Computed values

Within transition-state theory on optB88-vdW//r²SCAN+rVV10 (no better than guessing on published processes), the initial uptake of RuO4 with no inhibitor on bare W(110) versus amorphous SiO2 with 4.1 OH per nm² (precursor at 10 Pa) (remark: r2SCAN+rVV10 missed its lab check on sticking probabilities; first steps on ideal surfaces, not a film's selectivity; one patch of a glass that a learned potential made; the limits are for a further step that takes 1 s or no time; the slab has a lower form; this approach missed its lab check on selectivity; uptake on W(110) may be too high) is found to have a log10 uptake-rate ratio, W(110) over SiO2, at 150 °C (lower bound) of 10.1, a log10 uptake-rate ratio, W(110) over SiO2, at 250 °C (lower bound) of 9.0, a log10 uptake-rate ratio, W(110) over SiO2, at 350 °C (lower bound) of 8.2, a log10(uptake rate on W(110) / uptake rate on SiO2) at 150 °C, upper limit of 22.2, a log10(uptake rate on W(110) / uptake rate on SiO2) at 250 °C, upper limit of 21.1 and a log10(uptake rate on W(110) / uptake rate on SiO2) at 350 °C, upper limit of 20.3.